Q: What does CHGNet 0.3.0 (machine-learned potential) give for monoclinic Cu2SiS3 [Cc] (+3% biaxial strain in the (001) plane, other dimensions held)?
A: The total energy per atom referenced to zero strain is 12.46 meV per atom and the average in-plane stress (σ_xx + σ_yy)/2 (tensile > 0) is 3.323 GPa.

Q: What does DD-PBE0+SOC give for HgP₂ [Pna2₁, orthorhombic] (under uniaxial strain of +1.5% in the [001] direction, other dimensions fixed)?
A: The theoretical bandgap energy is 1.58 eV.